DFT results

1. tetragonal TaRuPt2 (space group P4/mmm), V_Ta⁰ center, 32-atom host supercell, chemical potentials taken from the elemental phases: MACE-MPA-0 (machine-learned potential) defect formation enthalpy ΔHf 3.11 eV
2. trigonal CaZnIn (space group P31m), V_In⁰ center (next to 6 Ca and 3 Zn), 27-atom host supercell, chemical potentials taken from the elemental phases: PBEsol defect formation enthalpy ΔHf 0.77 eV
3. rhombohedral WSiC2 (space group R3m), V_W⁰ center, 28-atom host supercell, chemical potentials taken from the elemental phases: rev-vdW-DF2 (remark: doubtful: it includes the strain energy of another functional's geometry) defect formation enthalpy ΔHf 2.63 eV
4. trigonal ordered GaTe0.25S0.75 (space group P3m1), V_Ga⁰ center (site 1 of 4), 32-atom host supercell, chemical potentials taken from the elemental phases: LDA (remark: doubtful: it includes the strain energy of another functional's geometry) defect formation enthalpy ΔHf 3.03 eV
5. rhombohedral Ta2VFe3 (space group R-3m), neutral vanadium on the Fe site, 24-atom host supercell, chemical potentials taken from the elemental phases: PET-OMat-S (machine-learned potential) defect formation enthalpy ΔHf 0.15 eV
6. PbCl2-type CaF2, N_i⁰ center, in the calcium-rich limit, using a cell of 48 atoms: PET-OMat-S (machine-learned potential) defect formation enthalpy ΔHf 6.39 eV
7. orthorhombic Hf5In3 (space group Cmmm), V_Hf⁰ center (site 3 of 3), in the hafnium-rich limit, using a cell of 32 atoms: N12 (remark: doubtful: it includes the strain energy of another functional's geometry) defect formation enthalpy ΔHf 2.23 eV
8. RuGa2Al6 (space group P31m), neutral Al vacancy (13-fold site), 27-atom cell, from the pure elements: PBEsol defect formation enthalpy ΔHf 0.81 eV
9. tetragonal Ca2YAg (space group P4mm), V_Ag⁰ center, 32-atom host supercell, chemical potentials taken from the elemental phases: PBEsol defect formation enthalpy ΔHf 1.27 eV
10. Sn4GeSi3 (space group R3m), neutral Si vacancy (next to 3 Si and 1 Sn), 32-atom cell, from the pure elements: MACE-MPA-0 (machine-learned potential) defect formation enthalpy ΔHf -0.37 eV
11. tetragonal Ba3LaAu4 (space group P4/mmm), La_Ba⁰ center (8-fold site), 32-atom host supercell, chemical potentials taken from the elemental phases: HSE06 (remark: doubtful: it includes the strain energy of another functional's geometry) defect formation enthalpy ΔHf -0.18 eV
12. monoclinic BaGdCl5 (space group C2/c), V_Cl⁰ center (site 1 of 3), 28-atom host supercell, chemical potentials taken from the elemental phases: r2SCAN defect formation enthalpy ΔHf 4.07 eV
13. CuNiIrS4 (space group Imma), neutral Cu vacancy, 28-atom cell, from the pure elements: AM05 (remark: doubtful: it includes the strain energy of another functional's geometry) defect formation enthalpy ΔHf 1.00 eV
14. trigonal CaMg2PBi (space group P3m1), Mg_Ca⁰ center, 45-atom host supercell, chemical potentials taken from the elemental phases: r²SCAN+SOC (remark: doubtful: it includes the strain energy of another functional's geometry) defect formation enthalpy ΔHf 2.05 eV
15. K2TiFeO6 (space group P4mm), neutral O vacancy (next to 1 Fe), 40-atom cell, from the pure elements: HSE06 (remark: doubtful: it includes the strain energy of another functional's geometry) defect formation enthalpy ΔHf 0.02 eV
16. orthorhombic MgRuAs (space group Pnma), N_i⁰ center, 24-atom host supercell, chemical potentials taken from the elemental phases: r2SCAN defect formation enthalpy ΔHf 1.18 eV
17. LaRhAl11 (space group P-1), neutral Al vacancy (next to 10 Al), 26-atom cell, from the pure elements: PBEsol defect formation enthalpy ΔHf 0.24 eV
18. tetragonal NbRh2Pt (space group P4/mmm), V_Pt⁰ center, 32-atom host supercell, chemical potentials taken from the elemental phases: r2SCAN defect formation enthalpy ΔHf 2.95 eV
19. monoclinic Ga7P3As2Sb2 (space group Cm), V_P⁰ center (site 3 of 3), 42-atom host supercell, chemical potentials taken from the elemental phases: SevenNet-0 (machine-learned potential) defect formation enthalpy ΔHf 2.43 eV
20. Pd15AgSn4 (space group P4/mmm), neutral Pd vacancy (site 4 of 6), 40-atom cell, from the pure elements: PBEsol defect formation enthalpy ΔHf 1.40 eV
21. monoclinic MnPdO4 (space group P21/c), V_O⁰ center (next to 2 Mn and 1 Pd), 36-atom host supercell, chemical potentials taken from the elemental phases: BEEF-vdW (remark: doubtful: it includes the strain energy of another functional's geometry) defect formation enthalpy ΔHf 1.78 eV
22. orthorhombic WIrRh2 (space group Amm2), Ir_W⁰ center (site 2 of 2), 32-atom host supercell, chemical potentials taken from the elemental phases: r2SCAN defect formation enthalpy ΔHf 1.66 eV
23. cubic Ir7Al (space group Fm-3m), Ir_Al⁰ center, in the aluminum-rich limit, using a cell of 32 atoms: PBEsol defect formation enthalpy ΔHf 2.12 eV
24. Mg2RuCoSb2 (space group C2/c), neutral Mg-on-Co antisite, 24-atom cell, from the pure elements: vdW-DF-cx (remark: doubtful: it includes the strain energy of another functional's geometry) defect formation enthalpy ΔHf 0.56 eV
25. Fe6GaGe (space group P-6m2), neutral N interstitial, 24-atom cell, from the pure elements: r2SCAN defect formation enthalpy ΔHf 0.24 eV
26. orthorhombic InGa5P6 (space group Pmm2), V_Ga⁰ center (site 2 of 3), 24-atom host supercell, chemical potentials taken from the elemental phases: PET-OMat-S (machine-learned potential) defect formation enthalpy ΔHf 4.24 eV
27. tetragonal Ba5Sn2Bi (space group I4/mcm), V_Bi⁰ center, 32-atom host supercell, chemical potentials taken from the elemental phases: HSE06 (remark: doubtful: it includes the strain energy of another functional's geometry) defect formation enthalpy ΔHf 3.36 eV
28. monoclinic Zn8S3Se4Te (space group Pm), V_Zn⁰ center (site 8 of 8), 32-atom host supercell, chemical potentials taken from the elemental phases: MACE-MPA-0 (machine-learned potential) defect formation enthalpy ΔHf 2.49 eV
29. tetragonal Zr4GaSi (space group I422), V_Si⁰ center, 24-atom host supercell, chemical potentials taken from the elemental phases: LDA (remark: doubtful: it includes the strain energy of another functional's geometry) defect formation enthalpy ΔHf 3.85 eV
30. tetragonal Na2CrO4 (space group I-42m), Cr_Na⁰ center, 28-atom host supercell, chemical potentials taken from the elemental phases: PBEsol defect formation enthalpy ΔHf 1.64 eV
31. tetragonal Ti2Ir6B (space group P4/mmm), V_B⁰ center, 36-atom host supercell, chemical potentials taken from the elemental phases: r²SCAN+SOC (remark: doubtful: it includes the strain energy of another functional's geometry) defect formation enthalpy ΔHf -1.28 eV
32. monoclinic ordered Zr0.5Ti0.5Se2 (space group C2/m), Ti_Zr⁰ center, 36-atom host supercell, chemical potentials taken from the elemental phases: PET-MAD-S 1.6 (machine-learned potential) (remark: doubtful: it includes the strain energy of another functional's geometry) defect formation enthalpy ΔHf 0.68 eV